Simulation summary

At the vdW-DF3-opt2 level, the point defect Sb(Sn) in IrSn2 (Fm-3m, No. 225) (1 in 16) shows a near-Fermi-level density of states (DOS, window half-width ≈ 0.4 eV) of 0.439 states/eV per atom.

At the mBEEF level, MoAl4 (Cm) shows a calculated E_g of 0.00 eV.

At the r²SCAN+rVV10 level, WCo2Pt (100) (I-4m2, No. 119) (9.1 Å film) (remark: doubtful: it includes the strain energy of another functional's geometry) shows a surface energy per unit area of 3.30 J/m².

At the PET-MAD-S 1.6 (machine-learned potential) level, Sn substituting for As (site 1 of 2) in Ga4As3Sb (Pmm2) (1 in 12) shows a substitution energy E_sub of 1.41 eV.

According to DD-r²SCANH, wolframite InTaO4 (P2/c, No. 13) has a calculated maximum gap around the Fermi energy of 6.232 eV and a calculated HOMO-LUMO gap of 6.232 eV.

According to PET-MAD-S 1.6 (machine-learned potential), Ag3GeS4 (Pmn21, No. 31) (remark: without LO-TO splitting) has an ω_max(Γ) of 341 cm⁻¹.

At the r²SCAN level, Mg8Ag6Sn (0001) (R-3, No. 148) (11.2 Å film) shows a surface energy per unit area of 0.81 J/m².

At the HLE17 level, the point defect Ga(Ge) in SnGe4SiN8 (F-43m, No. 216) (6.25% Ga) shows a calculated maximum gap around the Fermi energy of 2.287 eV and a calculated HOMO-LUMO gap of 0.000 eV.

According to HSE06, the (100) surface of RbSrSb (P4/nmm) (8.4 Å film) has a surface energy per unit area of 0.39 J/m².

According to r²SCAN, the (100) surface of Ruddlesden-Popper Sr2TiO4 (I4/mmm) (9.7 Å film) has an E_vac − E_CBM of 1.95 eV.

At the LDA level, KVS2O8 (R-3, No. 148) shows a highest spin moment of any atom of 2.033 Bohr magnetons.

According to PBEsol+DMFT, the point defect Pt(Pd) (site 1 of 4) in Fe2CoPd9 (P4/mmm, No. 123) (1 in 36) has a largest lasting magnetic moment of any d shell in the paramagnetic regime of 3.014 Bohr magnetons and a largest instantaneous d-shell magnetic moment of 3.118 Bohr magnetons.

At the LDA level, ordered GeS0.5Se1.5 (Cm, No. 8) shows a calculated maximum gap around the Fermi energy of 0.897 eV and a calculated HOMO-LUMO gap of 0.897 eV.

According to PBEsol, the neutral point defect Vac(Ba) in BaMg2MnSe4 (P21/m, No. 11) (32-atom cell) has a mean outward relaxation of the nearest neighbours around the defect of 0.044 angstrom and a largest host-atom relaxation distance of 0.297 angstrom.

According to OFR2, CuGaTe2 (P3m1, No. 156) has a near-Fermi-level density of states (DOS, window half-width ≈ 0.2 eV) of 0.229 states/eV per atom and an average electron speed at the Fermi level of 3.036 10⁵ m/s.

According to r²SCAN+D3(BJ), Sc6AlN7 (C2/m, No. 12) has a directionally averaged hole effective mass (harmonic mean) of 0.375 m₀.

At the r²SCAN level, a (110) slab of Pd2Au8Ag (about 8 Å thick (on the ordered crystal's own axes), with Ni for the outermost Au) shows a magnetic moment of 0.09 μB per atom.

According to r²SCAN, FeIr2 (100) (C2/m, No. 12) (9.3 Å film) (remark: not the ground state; doubtful) has a surface energy per unit area of 2.81 J/m².

At the PBEsol level, the point defect Bi(Sb) in K2TlSbCl6 (R3, No. 146) (1 in 4) shows a unit-cell edge length a of 7.630 angstrom, a c-axis lattice parameter of 19.60 angstrom, an average of the 6 shortest interatomic distances from the doping site of 2.715 angstrom and a change in cell volume per atom of 0.512 %.

According to HSE06+D3, a 2D slab of Hf2ZrTiSe8 (C2/m, No. 12) (3 layers) has a calculated smallest direct gap of 0.772 eV.

According to r²SCAN, the (010) surface of PtNiCu2Al6 (Cm) (4.1 Å film) has a work function of 4.69 eV.

At the PBEsol level, Sc4RuZnGa2 (10-10) (R-3m, No. 166) (6.7 Å film) shows a near-Fermi-level density of states (DOS, window half-width ≈ 0.2 eV) of 0.723 states/eV per atom.

According to PET-OMAD-S (machine-learned potential), Mg substituting for Ga (site 1 of 4) in Ga2AlAsSb2 (Pm) (1 in 8) has a substitution energy E_sub of 0.55 eV.

At the optB86b-vdW level, AcHO2 (100) (P21, No. 4) (17.0 Å film) (remark: doubtful: it includes the strain energy of another functional's geometry) shows a surface energy per unit area of 0.68 J/m².

At the LDA level, the neutral point defect K(i) in KNa2BiBr6 (R3, No. 146) (30-atom cell, from the pure elements) (remark: doubtful: it includes the strain energy of another functional's geometry) shows an energy of formation of -0.92 eV.

At the HSE06 level, Li2Ba2ZrS5 (010) (C2/m, No. 12) (8.0 Å film) shows a calculated E_g of 3.07 eV.

According to r²SCAN, the neutral point defect Vac(Zr) (site 2 of 3) in HfZr3Sb2As2 (P3m1, No. 156) (32-atom cell) has a mean outward relaxation of the nearest neighbours around the defect of -0.074 angstrom and a largest host-atom relaxation distance of 0.091 angstrom.

According to r²SCAN, LaSnSe (100) (I4/mmm, No. 139) (4.2 Å film) has a work function of 4.64 eV.

According to r²SCAN, the neutral point defect Vac(Sr) in SrNiH6 (R-3m, No. 166) (32-atom cell) has a mean outward relaxation of the nearest neighbours around the defect of 0.033 angstrom and a largest host-atom relaxation distance of 0.243 angstrom.

According to optPBE-vdW, the point defect Nb(Mo) (site 1 of 3) in TaW3Mo3N7 (Cm, No. 8) (1 in 9) (remark: doubtful: it includes the strain energy of another functional's geometry) has a substitution energy E_sub of -1.84 eV.

At the HSE06 level, La3CBi (Pm-3m, No. 221) shows an average volume per atom of 28.4 Å^3/atom.

According to PET-MAD-S 1.6+D3(BJ) (machine-learned potential), CaSnSe2 (P4/mmm) has an average volume per atom of 26.3 Å^3/atom.